{"formula": "Cl impurity at a coherent Ir(111)–Ru(0001) interface", "case": "one solute atom per 0.77 nm², matched at 1:1 surface cells, rotated by 0°, Ru strained by 0.5% and 0.5%", "xc": "RPBE", "remark": "the same calculation in r2SCAN missed its lab check; an idealized interface, with no sites tried inside the Ru; the conductor would break within itself first", "Rice-Wang ΔW_sep per solute, solute retained on the cleaved Ru surface (< 0 embrittling) [eV]": -6.05}
{"formula": "bare Ru(0001)", "case": "bis(ethylcyclopentadienyl)ruthenium adsorbed on a full inhibitor layer of 1-hexyne (bound by BuCCH → C6H9* + ½ H2; 6.3 per nm²), less one molecule per cell,, 1.57 nm² cell, gas at 10 Pa", "xc": "transition-state theory on r²SCAN+rVV10", "remark": "not checked against measurements; with estimated vibrations", "log10 of the equilibrium fractional coverage by the intact molecule at 250 °C, ignoring reactions": -9.1}
{"formula": "diamond cubic Si", "sg": "Fd-3m", "case": "Ga on Si's site next to Ga on Si's site, charge 0, atom: Si with 3 Si at 2.34 to 2.37 Å and 1 Ga at 2.36 Å, 2.4 Å from the defect", "xc": "PBEsol ΔSCF on r²SCAN geometries", "remark": "such values missed their lab check; one k-point can split like atoms by about 0.3 eV; the frozen core may make Si's shifts 10 to 20% too large", "Si 2p core-electron binding energy shift (ΔCEBE) relative to the pristine lattice [eV]": -0.29}
{"formula": "SiCl4 adsorbed on Si-terminated hexagonal MoSi2(10-11)", "xc": "optB88-vdW//rev-vdW-DF2", "remark": "the same calculation in rev-vdW-DF2 missed its lab check", "E_ads (negative if bound) [eV]": -0.54, "ΔE_form with HCl, SiH4 and H2 gases as the energy reference [eV]": -3.80}